formula, symmetry, functional, remark, result
A15 Mo3Al, Pm-3n, r²SCAN, not checked against measurements, λ 0.332; transport e-ph coupling strength λtr 0.341; ω_log 24.7 meV
CaCu2Ge2, "I4/mmm, no. 139", PBEsol, not checked against measurements, λ 0.309; electron–phonon transport coupling parameter λtr for current along a 0.318; transport electron-phonon coupling constant λtr along c 0.304; ω_log 13.7 meV